First-principles data

| crystal | space group | functional | E_form [eV atom⁻¹] |
|---|---|---|---|
| GeVF8 | Pmna | r²SCAN+U+rVV10 | -2.8 |
| TaTiAlO6 | #102 | r²SCAN+U | -3.3 |